Within harmonic transition-state theory on rev-vdW-DF2, fluorine-assisted abstraction SiH4* + F* → SiH3* + HF* on Mo(110) precovered with 7.1 F per nm² (1.12 nm² cell) (remark: this method missed its lab check on clean surfaces' barriers; the layer rearranges into a higher form than its reference, and a lower one may exist; an adsorbed state may be short-lived; only an estimate, as no saddle converged) is found to have a log10 of the reverse rate constant in s⁻¹ at 300 °C, per site at unit coverages of 10.1.

Within harmonic transition-state theory on rev-vdW-DF2, the dissociation of Al(acac)I2* into Al(acac)I* and I* on Al/Co-terminated CoAl(110) (acac: acetylacetonate) (remark: this method missed its lab check on barriers; a pose with a barely broken bond is lower; the barrier may be far too high, as the path may not begin at the reactant's lowest pose) is found to have a log10 of the reverse rate constant in s⁻¹ at 300 °C, per site at unit coverages of 2.9.

oxygen-assisted abstraction NH3* + O* → NH2* + OH* on Ru(0001) precovered with 7.9 O per nm² (1.02 nm² cell) was studied in harmonic transition-state theory on RPBE//rev-vdW-DF2 (remark: no saddle was found on the path), where its log10 of the reverse rate constant in s⁻¹ at 300 °C, per site at unit coverages equals 10.8.

Within harmonic transition-state theory on optB88-vdW//rev-vdW-DF2, SiH3Cl* dissociation into SiH2Cl* and H* on the Si-terminated (112) surface of tetragonal MoSi2 with 14.5 preadsorbed F atoms per nm² (1.24 nm² cell) (remark: the same calculation in rev-vdW-DF2 missed its lab check on clean surfaces' barriers; the surface itself rearranges; the layer rearranges into a higher form than its reference, and a lower one may exist; the layer has a lower arrangement that the search missed; may include a further rebuilding of the surface) is found to have a log10 of the reverse rate constant in s⁻¹ at 300 °C, per site at unit coverages of 1.2.

scission of surface-bound CNH into surface-bound NH and a carbon adatom on the Si termination of NbSi2(10-12) was studied in harmonic transition-state theory on optB88-vdW//rev-vdW-DF2 (remark: the same calculation in rev-vdW-DF2 missed its lab check on barriers; the surface itself rearranges), where its log10 of the reverse rate constant in s⁻¹ at 300 °C, per site at unit coverages equals -2.6.

Within harmonic transition-state theory on r²SCAN+rVV10//rev-vdW-DF2, CNH2(ad) → CNH(ad) + H(ad) on β-Mo2N(001) (Mo/N-terminated) (remark: the same calculation in rev-vdW-DF2 missed its lab check on barriers; the program warned about an electronic state) is found to have a log10 of the reverse rate constant in s⁻¹ at 300 °C, per site at unit coverages of 1.0.

Within harmonic transition-state theory on r²SCAN+rVV10//rev-vdW-DF2, the reaction Al(C2H5)3Cl* → Al(C2H5)2Cl* + C2H5* on Al/Ir-terminated IrAl(110) (remark: the same calculation in rev-vdW-DF2 missed its lab check on barriers; the barrier may be far too high, as the path may not begin at the reactant's lowest pose; the path may not begin at the reactant's pose; no saddle was found on the path) is found to have a log10 of the reverse rate constant in s⁻¹ at 300 °C, per site at unit coverages of 1.1.

H scission step SiH2OC(CF3)(CHC(CF3)(O))* → SiHOC(CF3)(CHC(CF3)(O))* + H* on the (111) facet of Rh was studied in harmonic transition-state theory on r²SCAN+rVV10//rev-vdW-DF2 (remark: the same calculation in rev-vdW-DF2 missed its lab check on barriers; no saddle, as the path falls straight to the products; the slab's lower magnetic state isn't used; a reactant or product has no intact minimum; further bonds break past the saddle), where its log10 of the reverse rate constant in s⁻¹ at 300 °C, per site at unit coverages equals 8.3.

Within harmonic transition-state theory on rev-vdW-DF2, the reaction TiCpCl* → TiCl* + (Cp)* on Si-terminated C49-TiSi2(021) (axes a < c < b) (remark: this method missed its lab check on barriers; the barrier may be far too high, as the path may not begin at the reactant's lowest pose; DFT didn't follow the whole path) is found to have a log10 of the reverse rate constant in s⁻¹ at 300 °C, per site at unit coverages of 9.5.

the reaction Co(iPr-amd)2* → Co(CH3CH(CH3)NC(CH3)NC(CH3)CH3)(iPr-amd)* + H* on Co/Si-terminated CoSi(100) (iPr-amd: N,N'-diisopropylacetamidinate) was studied in harmonic transition-state theory on optB88-vdW//rev-vdW-DF2 (remark: the same calculation in rev-vdW-DF2 missed its lab check on barriers), where its log10 of the reverse rate constant in s⁻¹ at 300 °C, per site at unit coverages equals 10.2 and its log10 of the reactive sticking coefficient at 300 °C equals 0.0.

Within harmonic transition-state theory on r²SCAN+rVV10//rev-vdW-DF2, the reaction W(OH)Cl4* → WOCl4* + H* on Si-terminated tetragonal WSi2(112) (remark: the same calculation in rev-vdW-DF2 missed its lab check on barriers; only an estimate, as no saddle converged) is found to have a log10 of the reverse rate constant in s⁻¹ at 300 °C, per site at unit coverages of 1.7.

the reaction Si2H6* → SiH3SiH2* + H* on Ir(111) precovered with 3.1 acac per nm² (1.61 nm² cell, acac: acetylacetonate) was studied in harmonic transition-state theory on rev-vdW-DF2 (remark: this method missed its lab check on clean surfaces' barriers; the layer rearranges into a lower form than its reference; the layer rearranges into a higher form than its reference, and a lower one may exist; the layer has a lower arrangement that the search missed; the barrier may be too high, as the path starts above the reactants' lowest state; the search may have missed a lower arrangement of the layer; the saddle is mainly another motion than the bond's breaking), where its log10 of the reverse rate constant in s⁻¹ at 300 °C, per site at unit coverages equals -4.1.

the reaction AlI2* → AlI* + I* on Al-terminated Al3Ta(110) was studied in harmonic transition-state theory on rev-vdW-DF2 (remark: this method missed its lab check on barriers; the surface itself rearranges), where its log10 of the reverse rate constant in s⁻¹ at 300 °C, per site at unit coverages equals 12.8.

CH3CH2CH3_ad → CH3CH2CH2_ad + H_ad on Al-terminated γ-TiAl (110) was studied in harmonic transition-state theory on RPBE//rev-vdW-DF2 (remark: a lower minimum than the products' lies just after the saddle), where its log10 of the reverse rate constant in s⁻¹ at 300 °C, per site at unit coverages equals 1.3.

the dissociation of adsorbed Hacac into adsorbed acac and H on Cu(111) (Hacac: acetylacetone (enol), acac: acetylacetonate) was studied in harmonic transition-state theory on RPBE//rev-vdW-DF2, where its log10 of the reverse rate constant in s⁻¹ at 300 °C, per site at unit coverages equals 5.2 and its log10 of the reactive sticking coefficient at 300 °C equals -18.9.

the surface reaction Al(CH3CH(CH2)CH3)3Cl(ads) → Al(CH3CH(CH2)CH3)2Cl(ads) + CH3CH(CH2)CH3(ads) on RhAl(110) with mixed Al/Rh termination was studied in harmonic transition-state theory on RPBE//rev-vdW-DF2 (remark: an adsorbate has partly split), where its log10 of the reverse rate constant in s⁻¹ at 300 °C, per site at unit coverages equals 2.4.

*AlH3 + *ScI3 → *AlH3I + *ScI2 on the mixed Al/Sc-terminated Al3Sc(111) surface was studied in harmonic transition-state theory on RPBE//rev-vdW-DF2 (remark: a pose with a barely broken bond is lower; the barrier may be too low, as DFT didn't follow the whole path), where its log10 of the reverse rate constant in s⁻¹ at 300 °C, per site at unit coverages equals 10.8.

the reaction CH4* → CH3* + H* on Al-terminated θ-CuAl2(001) precovered with 8.2 CH3 per nm² (1.46 nm² cell) was studied in harmonic transition-state theory on r²SCAN+rVV10//rev-vdW-DF2 (remark: the same calculation in rev-vdW-DF2 missed its lab check on clean surfaces' barriers; the surface itself rearranges; the layer rearranges into a higher form than its reference, and a lower one may exist), where its log10 of the reverse rate constant in s⁻¹ at 300 °C, per site at unit coverages equals 2.7.